Calculations on the Ti_Hf–Al_Si pair in hafnon (HfSiO₄) (charge 0, spin 1/2, about Cs symmetry, nucleus: Si with 4 O at 1.63 Å, 3.19 Å from the atom with the most spin) with DD-PBE0 on HSE06 geometries (remark: the isotropic part lacks core polarization) yield a Fermi-contact hyperfine coupling a for silicon-29 of 1.96 MHz and an anisotropic part b of the silicon-29 hyperfine interaction (where A∥ = a + 2b) of -0.36 MHz.

Calculations on gaseous SO2F2 (name: sulfuryl fluoride) with binary-encounter-Bethe (BEB) theory on G0W0 levels//ωB97X-D3(BJ) (remark: not checked against measurements) yield a total electron impact ionisation cross-section at 15 eV of 0.0842 Å², a total electron impact ionisation cross-section at 20 eV of 0.910 Å², a total electron impact ionisation cross-section at 30 eV of 3.10 Å², a total electron impact ionisation cross-section at 50 eV of 5.62 Å², a total electron impact ionisation cross-section at 70 eV of 6.71 Å² and a total electron impact ionisation cross-section at 100 eV of 7.20 Å².